V_S–F complex near the a-Al₂O₃/1L-MoS₂ interface, interface 1, 1.5 Å deep in the monolayer MoS₂ by TASK (remark: one site in one model; the same calculation in HSE06 missed its lab check) => transition level above valence band of monolayer MoS2 (+1/0) 1.41 eV
H at an interstitial site near the interface between the MoS₂ monolayer and its amorphous HfO₂ overlayer, on the a-HfO₂ side, 0.5 Å from interface 2, bonds: 1 O at charge +1, 1 S at charge -1 by r2SCAN+rVV10 (remark: one site in one model; one charge is only metastable; the same calculation in HSE06 missed its lab check) => transition level above valence band of monolayer MoS2 (+1/-1) 2.62 eV
near-interface O vacancy complexed with 2 H atoms at a-SiO₂/monolayer MoS₂, distance from interface 1 into the amorphous SiO₂: 1.8 Å by HSE06+D3(BJ) (remark: one site in one model; one charge is only metastable; the passivant doesn't stay bonded at the defect; includes a wider rearrangement of the stack; an unsure charge correction; this method missed its lab check) => transition level above valence band of monolayer MoS2 (+4/+2) -0.23 eV, transition level above valence band of monolayer MoS2 (+4/0) -0.60 eV